Computed values

r2SCAN+rVV10 predicts that Sn₂PdCdO₇ (1 0 1) in Cmcm (remark: the crystal distorts in a learned potential) has a semilocal ionization energy of 7.07 eV and an electron affinity at the semilocal level of 5.59 eV. the study of a magnetic slab (r2SCAN) gives NiCo₃Mn₂Ta₂Sb₄ in C2 an excess magnetic moment of the highest-moment element at the surface relative to the bulk of 0.02 Bohr magnetons. r2SCAN predicts that the (0001) surface of CsHf2TaS6 in P63/mcm has an E_surf of 0.19 J m-2. r2SCAN+rVV10 gives MgHg2ZnSe4 in I-4 a bulk modulus of 56 GPa.